Computed values

zinc tungstate (space group P2/c), [010] axis strained uniaxially by +1% / AM05 / strain energy E_s 0.463 meV atom⁻¹ / stress along the uniaxial loading direction (positive for tension) 1.374 GPa